Simulation summary

Calculations on interstitial Si in diamond cubic Si (Fd-3m) (charge +2, Td symmetry, atom: the defect's Si, with 10 Si as neighbours) with RPBE at r2SCAN's lattice yield a highest local vibrational mode (LVM) frequency with only this atom allowed to move (64-site supercell, single-k-point sampling) of 244 cm-1.

Calculations on a defect pair of a silicon-on-aluminum substitution and a hafnium-on-aluminum substitution (Si_Al–Hf_Al) in theta-Al2O3 (charge -1, Cs symmetry, atom: the defect's Si, with 4 O as neighbours) with RPBE at r2SCAN's lattice yield an Einstein frequency along the stiffest axis (all other atoms fixed) of 513 cm-1.

Calculations on interstitial N next to interstitial O in 4H-SiC (P63mc) (4H polytype, charge +1, Cs symmetry, atom: the defect's N, with 2 C and 1 Si as neighbours) with r²SCAN yield an Einstein frequency along the stiffest axis (all other atoms fixed) of 1176 cm-1, a single-atom vibrational frequency along the axis of intermediate stiffness with all other atoms frozen of 843 cm-1 and a single-atom vibrational frequency in the softest direction with all other atoms frozen of 172 cm-1.

Calculations on a defect pair of a silicon-on-zirconium substitution and a fluorine-on-oxygen substitution (Si_Zr–F_O) in baddeleyite (ZrO2) (charge -1, at a 4-fold site of O, C1 symmetry, atom: the defect's Si, with 3 O as neighbours) with RPBE at r2SCAN's lattice yield an Einstein frequency along the stiffest axis (all other atoms fixed) of 420 cm-1.

Calculations on Si on Hf's site next to a vacancy of O in monoclinic HfO2 (P21/c) (charge -1, at a 3-fold site of O, C1 symmetry, atom: the defect's Si, with 2 O and 1 Hf as neighbours) with HSE06 at r2SCAN's lattice yield an Einstein frequency along the stiffest axis (all other atoms fixed) of 482 cm-1.

Calculations on a defect pair of interstitial fluorine and a nitrogen-on-oxygen substitution (F_i–N_O) in α-quartz SiO2 (P3221) (charge 0, C1 symmetry, atom: the defect's N, with 1 F and 2 Si as neighbours) with r²SCAN yield an Einstein frequency along the stiffest axis (all other atoms fixed) of 1033 cm-1, a single-atom vibrational frequency along the axis of intermediate stiffness with all other atoms frozen of 785 cm-1 and a single-atom vibrational frequency in the softest direction with all other atoms frozen of 281 cm-1.

With r²SCAN, we obtain for a defect pair of a phosphorus-on-silicon substitution and a carbon-on-silicon substitution (P_Si–C_Si) in β-Si3N4 (charge -1, C1 symmetry, atom: the defect's C, with 3 N and 1 Si as neighbours) an Einstein frequency along the stiffest axis (all other atoms fixed) of 839 cm-1, a single-atom vibrational frequency along the axis of intermediate stiffness with all other atoms frozen of 726 cm-1 and a single-atom vibrational frequency in the softest direction with all other atoms frozen of 683 cm-1.

Calculations on a defect pair of an oxygen vacancy defect and a carbon-on-oxygen substitution (v_O–C_O) in bixbyite In2O3 (Ia-3) (charge 0, C1 symmetry, atom: the defect's C, with 4 In as neighbours) with r²SCAN (remark: the defect has a further local mode, which wasn't calculated) yield an Einstein frequency along the stiffest axis (all other atoms fixed) of 717 cm-1, a single-atom vibrational frequency along the axis of intermediate stiffness with all other atoms frozen of 600 cm-1 and a single-atom vibrational frequency in the softest direction with all other atoms frozen of 504 cm-1.